Calculated properties

Si0.5Ge0.5(100), with OH on each dimer's Si and H on its Ge, on alternate sides of the row, after replacing 1.6 OH per nm² by F, in-plane supercell area: 1.23 nm2; r²SCAN+rVV10 (remark: from a provisional projection; one random arrangement of the alloy); mean back-bond ICOHP before the modification step for surface silicon that takes up 1 added F (only bonds to germanium and silicon that remain intact): -5.38 eV; avg. ICOHP of intact Si–Ge/Si–Si back bonds, after modification, surface Si with 1 added F: -5.46 eV